Calculated properties

hydroxylated m-HfO2(-111) with 2.3 terminal and 2.3 bridging OH groups per nm², band of the skeletal bend at C bonded to Mo and O (mixed with the skeletal bend at Mo bonded to five C and O; the 2nd highest in wavenumber of 4 such; one mode per cell) at the reacting site after the step Mo(CO)6 → Mo(CO)5* + CO, 1.3 nm² cell by r2SCAN+rVV10 (remark: not checked against measurements; the product may have lower forms) -> IR intensity per cell with the field normal to the surface 7.2 km/mol